Task: estimate the DFT (LDA) result for Bi3SbSe3Te3 (space group Cm, No. 8).
Answer: calculated widest gap near the Fermi level 0.322 eV and calculated gap between filled and empty levels 0.322 eV

Q: What does DFT (LDA) give for ordered LiBa0.5Sr0.5Bi (space group P-3m1, No. 164)?
A: The mean electron mass is 0.30 m_e.